Formula, Case, Theory, Remark, Quadrupole coupling C_Q of ¹⁷O [MHz]
amorphous InGaZnO4 of low density (5.53 g/cm³), "O atom (bonded to 2 Ga and 1 Zn at 1.82 to 2.01 Å), defect-free, quenched sample 7", r²SCAN with semicore states, such values missed their lab check; a learned potential made the glass, 5.77
amorphous In-Ga-Zn oxide (In:Ga:Zn = 3:1:1), "O atom (bonded to 2 In and 1 Zn; 2.55 Å from the defect) at interstitial H (charge -1; as H on metal; nearest metals Zn at 1.7 Å, In at 1.9 Å, Zn at 2.3 Å, In at 2.7 Å and In at 3.3 Å)", LAK on r²SCAN geometries, such values missed their lab check; a learned potential made the glass; usually not the lowest form at this charge; includes a lasting rearrangement of the glass, -2.83